HSE06 predicts that an interstitial C atom close to the interface between SiO2 and 4H-SiC(11-20) (4H-SiC, 0.7 Å in from interface 2, coordinated by 1 C and 3 Si when charged +2 and by 1 C and 3 Si when charged -2) (remark: one site in one model; includes a wider rearrangement of the stack; the defect moves or rebonds away from this site; its depth differs with its charge; this method missed its lab check; includes rebonding) has a vertical +1-to-0 level measured from the valence band maximum of 4H-SiC of 2.04 eV, an E_rel (q: +1 → 0, after the vertical transition) of 0.97 eV and a 1D configuration coordinate offset ΔQ, charge states +1/0 of 22.6 amu^½ Å.